First-principles data

PdPtAuIn (space group #216) was studied in DFT (r2SCAN), where its unscreened intraband plasma energy equals 7.16 eV, its quasi-static Q_LSPR (−ε1/ε2) at 633 nm equals 0.64, its fraction of incident sunlight absorbed by an opaque specimen equals 31 %, its visible light transmittance of a 10 nm film equals 38 % and its average interband dielectric loss factor ε″ over the 800–2500 nm band equals 17. Within DFT (r2SCAN), Y₂Pt₂Ge (space group #15) is found to have an unscreened intraband plasma energy of 2.74 eV, a lowest bare plasma energy over all polarisations of 2.12 eV, a lowest plasmon energy of 13.24 eV, a fraction of incident sunlight absorbed by an opaque specimen of 45 %, a visible light transmittance of a 10 nm film of 28 % and a width of the hyperbolic frequency range of 0.00 eV. Within DFT (r2SCAN), NiRh₄Pt₄ (space group #139) is found to have an unscreened intraband plasma energy of 6.17 eV, a quasi-static Q_LSPR (−ε1/ε2) at 633 nm of 0.93, a fraction of incident sunlight absorbed by an opaque specimen of 21 %, a visible light transmittance of a 10 nm film of 14 %, a width of the hyperbolic frequency range of 0.00 eV and an average interband dielectric loss factor ε″ over the 800–2500 nm band of 78. Within DFT (r2SCAN), Gd₂Cu₂Tl (space group #65) is found to have an unscreened intraband plasma energy of 4.41 eV, a lowest bare plasma energy over all polarisations of 3.45 eV, a lowest plasmon energy of 11.57 eV, a quasi-static Q_LSPR (−ε1/ε2) at 633 nm of 0.12, a fraction of incident sunlight absorbed by an opaque specimen of 42 % and a visible light transmittance of a 10 nm film of 31 %. YScAg2 (space group Fm-3m) was studied in DFT (r2SCAN), where its unscreened intraband plasma energy equals 4.85 eV, its lowest plasmon energy equals 11.38 eV, its quasi-static Q_LSPR (−ε1/ε2) at 633 nm equals 0.63, its fraction of incident sunlight absorbed by an opaque specimen equals 39 %, its visible light transmittance of a 10 nm film equals 53 % and its average interband dielectric loss factor ε″ over the 800–2500 nm band equals 26. Sr₂ZnGa (space group #225) was studied in DFT (r2SCAN), where its unscreened intraband plasma energy equals 4.71 eV, its lowest plasmon energy equals 7.70 eV, its quasi-static Q_LSPR (−ε1/ε2) at 633 nm equals 0.40, its fraction of incident sunlight absorbed by an opaque specimen equals 35 %, its visible light transmittance of a 10 nm film equals 31 % and its average interband dielectric loss factor ε″ over the 800–2500 nm band equals 23. La2Al17 (space group R-3m) was studied in DFT (r2SCAN), where its unscreened intraband plasma energy equals 5.25 eV, its lowest bare plasma energy over all polarisations equals 5.17 eV, its lowest plasmon energy equals 14.42 eV, its quasi-static Q_LSPR (−ε1/ε2) at 633 nm equals 1.1, its fraction of incident sunlight absorbed by an opaque specimen equals 18 % and its visible light transmittance of a 10 nm film equals 11 %. Sr₂CaPt₄Sn₃ (space group #115) was studied in DFT (r2SCAN), where its unscreened intraband plasma energy equals 3.84 eV, its lowest bare plasma energy over all polarisations equals 3.04 eV, its lowest plasmon energy equals 11.97 eV, its quasi-static Q_LSPR (−ε1/ε2) at 633 nm equals 0.21, its fraction of incident sunlight absorbed by an opaque specimen equals 42 % and its visible light transmittance of a 10 nm film equals 41 %. Within DFT (r2SCAN), LaPt₂AlSi (space group #129) is found to have an unscreened intraband plasma energy of 4.60 eV, a lowest bare plasma energy over all polarisations of 3.20 eV, a lowest plasmon energy of 15.31 eV, a quasi-static Q_LSPR (−ε1/ε2) at 633 nm of 0.36, a fraction of incident sunlight absorbed by an opaque specimen of 40 % and a visible light transmittance of a 10 nm film of 41 %. Within DFT (r2SCAN), Ta₁₁W (space group #65) is found to have an unscreened intraband plasma energy of 7.16 eV, a lowest bare plasma energy over all polarisations of 6.75 eV, a lowest plasmon energy of 22.82 eV, a quasi-static Q_LSPR (−ε1/ε2) at 633 nm of 0.33, a fraction of incident sunlight absorbed by an opaque specimen of 33 % and a visible light transmittance of a 10 nm film of 40 %. WMn₄Ru (space group #216) was studied in DFT (r2SCAN), where its unscreened intraband plasma energy equals 2.57 eV, its lowest plasmon energy equals 10.70 eV, its fraction of incident sunlight absorbed by an opaque specimen equals 36 %, its visible light transmittance of a 10 nm film equals 12 % and its average interband dielectric loss factor ε″ over the 800–2500 nm band equals 57. Within r2SCAN+rVV10, AgBi₂GeTe₄ (space group #10) is found to have an unscreened intraband plasma energy of 5.46 eV, a lowest bare plasma energy over all polarisations of 5.17 eV, a lowest plasmon energy of 6.00 eV, a quasi-static Q_LSPR (−ε1/ε2) at 633 nm of 0.30, a fraction of incident sunlight absorbed by an opaque specimen of 30 % and a visible light transmittance of a 10 nm film of 9 %. La6Sn2AsSe3 (space group C2/m) was studied in r2SCAN+rVV10, where its unscreened intraband plasma energy equals 2.55 eV, its lowest bare plasma energy over all polarisations equals 2.40 eV, its lowest plasmon energy equals 11.87 eV, its fraction of incident sunlight absorbed by an opaque specimen equals 64 %, its visible light transmittance of a 10 nm film equals 47 % and its width of the hyperbolic frequency range equals 0.00 eV. ZnIn (space group #11) was studied in DFT (r2SCAN), where its unscreened intraband plasma energy equals 8.64 eV, its lowest bare plasma energy over all polarisations equals 7.76 eV, its lowest plasmon energy equals 11.40 eV, its quasi-static Q_LSPR (−ε1/ε2) at 633 nm equals 1.0, its fraction of incident sunlight absorbed by an opaque specimen equals 18 % and its visible light transmittance of a 10 nm film equals 11 %. Within DFT (r2SCAN), HfMn₂Ge₂ (space group #139) is found to have an unscreened intraband plasma energy of 4.21 eV, a lowest bare plasma energy over all polarisations of 3.82 eV, a lowest plasmon energy of 17.96 eV, a fraction of incident sunlight absorbed by an opaque specimen of 46 %, a visible light transmittance of a 10 nm film of 26 % and a width of the hyperbolic frequency range of 0.00 eV. TiNi2Pd (space group P4/mmm) was studied in DFT (r2SCAN), where its unscreened intraband plasma energy equals 2.58 eV, its lowest bare plasma energy over all polarisations equals 2.46 eV, its lowest plasmon energy equals 11.06 eV, its quasi-static Q_LSPR (−ε1/ε2) at 633 nm equals 0.01, its fraction of incident sunlight absorbed by an opaque specimen equals 35 % and its visible light transmittance of a 10 nm film equals 8 %. Within r2SCAN+rVV10, Ni₂InTe₃ (space group #164) is found to have an unscreened intraband plasma energy of 3.58 eV, a lowest bare plasma energy over all polarisations of 2.78 eV, a lowest plasmon energy of 16.54 eV, a quasi-static Q_LSPR (−ε1/ε2) at 633 nm of 0.29, a fraction of incident sunlight absorbed by an opaque specimen of 40 % and a visible light transmittance of a 10 nm film of 25 %. BiGaSbO₆ (space group #163) was studied in DFT (r2SCAN), where its unscreened intraband plasma energy equals 2.73 eV, its lowest bare plasma energy over all polarisations equals 2.48 eV, its lowest plasmon energy equals 1.22 eV, its onset of interband transitions equals 1.22 eV, its width of the transparent region above the plasmon frequency equals 0.00 eV and its fraction of incident sunlight absorbed by an opaque specimen equals 75 %. ScZn₃ (space group #62) was studied in DFT (r2SCAN), where its unscreened intraband plasma energy equals 3.91 eV, its lowest bare plasma energy over all polarisations equals 3.09 eV, its lowest plasmon energy equals 13.36 eV, its quasi-static Q_LSPR (−ε1/ε2) at 633 nm equals 0.15, its fraction of incident sunlight absorbed by an opaque specimen equals 39 % and its visible light transmittance of a 10 nm film equals 21 %. YAu₃ (space group #59) was studied in DFT (r2SCAN), where its unscreened intraband plasma energy equals 4.73 eV, its lowest bare plasma energy over all polarisations equals 4.35 eV, its lowest plasmon energy equals 11.84 eV, its quasi-static Q_LSPR (−ε1/ε2) at 633 nm equals 0.58, its fraction of incident sunlight absorbed by an opaque specimen equals 36 % and its visible light transmittance of a 10 nm film equals 34 %. Within DFT (r2SCAN), Nb₂Cr₃Ga (space group #166) is found to have an unscreened intraband plasma energy of 4.24 eV, a lowest bare plasma energy over all polarisations of 4.12 eV, a lowest plasmon energy of 20.69 eV, a fraction of incident sunlight absorbed by an opaque specimen of 37 %, a visible light transmittance of a 10 nm film of 13 % and a width of the hyperbolic frequency range of 0.00 eV. Within DFT (r2SCAN), CaYGaGe (space group #38) is found to have an unscreened intraband plasma energy of 2.81 eV, a lowest bare plasma energy over all polarisations of 2.22 eV, a lowest plasmon energy of 13.80 eV, a fraction of incident sunlight absorbed by an opaque specimen of 55 %, a visible light transmittance of a 10 nm film of 33 % and a width of the hyperbolic frequency range of 0.00 eV. Within DFT (r2SCAN), Chevrel-type CdMo₆Se₈ is found to have an unscreened intraband plasma energy of 1.32 eV, a lowest plasmon energy of 21.31 eV, a fraction of incident sunlight absorbed by an opaque specimen of 60 %, a visible light transmittance of a 10 nm film of 28 %, a width of the hyperbolic frequency range of 0.00 eV and an average interband dielectric loss factor ε″ over the 800–2500 nm band of 8.4. Within DFT (r2SCAN), ordered SrCu₂Ge₀.₅Si₁.₅ (space group #115) is found to have an unscreened intraband plasma energy of 5.77 eV, a lowest bare plasma energy over all polarisations of 4.69 eV, a lowest plasmon energy of 14.12 eV, a quasi-static Q_LSPR (−ε1/ε2) at 633 nm of 0.97, a fraction of incident sunlight absorbed by an opaque specimen of 36 % and a visible light transmittance of a 10 nm film of 48 %.